Simulation summary

| Crystal | Symmetry | System | Theory | Remark | Result |
|---|---|---|---|---|---|
| MgSn₂Sb₂ (magnesium tin antimonide) | Cmc2₁ | (100) facet, film 7.1 angstroms in thickness | LDA | - | density of states within about 0.2 eV of the Fermi level 0.266 states/eV per atom |
| Mg-La-Cu-Ga compound MgLaCuGa | F4̄3m | Cd_{Mg}, substituted fraction x = 1/8 | HSE | - | substitution energy 0.03 eV |
| BaTeSe | Imm2 | neutral V_{Ba} (next to 3 Se and 4 Te), pure-element reservoirs, 36-atom supercell | r²SCAN+D4 | - | formation energy 5.66 eV |
| In₄Al₃PAs₆ | R3m | neutral V_{As} (site 4 of 6), periodic cell with 42 atoms | OFR2 | - | computed gap between filled and empty levels 0.000 eV |
| Sr₃MnNi₂O₉ (strontium manganese nickel oxide) | P3̄m1 | - | HSE | - | magnetic moment 0.20 μB/atom |
| YScN₂ (yttrium scandium nitride) | Cmmm | O_{N} (site 4 of 4), substituted fraction x = 1/24 | GGA-PBEsol | - | substitution energy -3.39 eV |
| Zr4CrZn3 | P4/mmm | (110) surface, 11.6 Å film | GGA-PBEsol | - | magnetic moment 0.11 μB/atom |
| Ra2MgF6 | I4/mmm | (100) surface, 6.1 Å film | GGA-PBEsol | - | computed smallest direct gap 5.742 eV |
| Sr4PSbCl2 | P2/m | - | GGA-PBEsol | - | bulk modulus 29 GPa |
| V-Ru compound V₂Ru | - | (0001)-oriented slab, roughly 13 Å in thickness, a {111} face of the cubic parent, outermost vanadium substituted with niobium | LDA | - | work function 3.20 eV |
| LuPd2Si2 | I4/mmm | neutral Pd interstitial, 25-atom cell | optB88-vdW | - | density of states within about 0.4 eV of the Fermi level 0.446 states/eV per atom |
| Fe₆SiSnGe | P6̄ | - | PET-OMat-S (machine-learned potential) | - | volume 13.2 Å³/atom |
| Rh3NiB2 | C2/m | - | N12 | doubtful: it includes the strain energy of another functional's geometry | formation energy -0.35 eV/atom |
| K₄RhO₅ (potassium rhodium oxide) | I4 | neutral Cuᵢ, periodic cell with 30 atoms | GGA-PBEsol | - | net spin moment of the cell 8 μB; largest spin moment on one atom 1.134 μB |
| In3NP2 | I-4m2 | Ga substituting for In (next to 2 N and 2 P), 1 in 15 | r²SCAN+rVV10 | - | substitution energy -0.27 eV |
| Y-Zr-Pd compound Y₂ZrPd₉ | P4/mmm | - | HSE | - | density of states within about 0.4 eV of the Fermi level 0.207 states/eV per atom |